DFT results

* OH-terminated monoclinic HfO2(001) (7.6 bridging OH nm⁻²), band of the O-H stretch of OH bonded to two Hf (one mode per cell) at the reacting site before the step O-H* + SiMe3(NMe2) → O-SiMe3* + HNMe2, A_cell = 1.1 nm²: PBEsol (remark: not checked against measurements; rough, from few k-points) sum of the two in-plane components of the infrared intensity per cell 67 km/mol
* the reaction Al(CH3)3* + CuI* → Al(CH3)3I* + Cu* on Al-terminated θ-CuAl2(001): RPBE//rev-vdW-DF2 (remark: only an estimate, as no saddle converged; further bonds break past the saddle) E_a relative to separately adsorbed reactants 0.88 eV
* silicon-I, C–Sb complex (C(Si)–Sb(Si)), charge 0, spin 1/2, about C3v symmetry, nucleus: Si with 4 Si at 2.36 Å, 8.08 Å from the atom with the most spin, mean of 3 alike: HSE06 (remark: the isotropic part lacks core polarization) isotropic hyperfine interaction with the ²⁹Si nucleus -20.8 MHz, anisotropic HF interaction constant b for ²⁹Si (defined by A∥ = a + 2b) -1.18 MHz
* Ir (iridium) [Fm-3m, #225], self-supporting film (orientation (110), thickness 1.09 nm), 8 monolayers, 300 K, transport along [001]: r2SCAN (remark: not checked against measurements; a lower magnetic state may have been missed; magnetic here, unlike the bulk, perhaps spuriously; functionals differ widely on its moments) Sharvin conductance per unit width with E_F shifted by -0.2 eV 17.2 G₀/nm, Sharvin conductance per unit width with E_F shifted by -0.1 eV 16.8 G₀/nm, Sharvin conductance per unit width with E_F shifted by +0.1 eV 19.4 G₀/nm, Sharvin conductance per unit width with E_F shifted by +0.2 eV 19.6 G₀/nm
* YAlSi [Cmcm, #63], r²SCAN meta-GGA geometry, axes labelled b, c, a from longest to shortest: HSE06 ballistic conductance per unit area across the (001) plane 0.360 ×10¹⁵ S/m², ballistic conductance per unit area across the (100) plane 0.501 ×10¹⁵ S/m², ballistic conductance per unit area across the (010) plane 0.264 ×10¹⁵ S/m², ballistic conductance per unit area across the (110) plane 0.476 ×10¹⁵ S/m², ballistic conductance per unit area across the (101) plane 0.450 ×10¹⁵ S/m², ballistic conductance per unit area across the (011) plane 0.350 ×10¹⁵ S/m²
* dissociative electron capture by gaseous POI to give PI + O⁻: ωB97M-V//ωB97X-D3(BJ) (remark: not checked against measurements) thermochemical threshold at 0 K 4.89 eV
* the gas-phase silylation ZrF4 + Si2H6 → Zr(SiH3)F3 + SiH3F: transition-state theory with Eckart tunneling on ωB97M-V//ωB97X-D3(BJ) (remark: not checked against measurements) base-10 logarithm of the limiting high-pressure rate constant k_∞ in cm³ molecule⁻¹ s⁻¹ at 100 °C -33.3, base-10 logarithm of the limiting high-pressure rate constant k_∞ in cm³ molecule⁻¹ s⁻¹ at 200 °C -29.1, base-10 logarithm of the limiting high-pressure rate constant k_∞ in cm³ molecule⁻¹ s⁻¹ at 300 °C -26.4, base-10 logarithm of the limiting high-pressure rate constant k_∞ in cm³ molecule⁻¹ s⁻¹ at 400 °C -24.5
* bare Cu(111), RuO4 adsorbed on a full inhibitor layer of iodoethane (bound by EtI → C2H5* + I*; 2.7 per nm²), less one molecule per cell,, 1.48 nm² cell: r2SCAN+rVV10 d_min(O_molecule–Cu_surface) 1.95 Å, height of the precursor's Ru relative to the undisturbed layer's topmost non-H atom -0.3 Å, Q_Bader(adsorbate) -2.02 e